First-principles data

crystal; system; theory; remark; core-level C 1s binding energy (from the vacuum level of the adsorbate-free surface, calibrated to one measured line) [eV]
amorphous SiO2 slab with 2.1 –OSiMe3/nm² and 2.1 OH/nm² on its surface; "C atom (in C2H4O; bonded to H, O and C, and to C of the surface) of reacted MeCHO (turned into C3H7O (with CH3 from the slab, on Si)), coverage 0.69 × 10¹⁴ cm⁻²"; HSE06 ΔSCF on r2SCAN+rVV10 geometries; "its lab check passed, but had no case like this; one small patch, and a learned potential made the glass; the surface is metastable, as it has a lower form; other products may be lower"; 291.37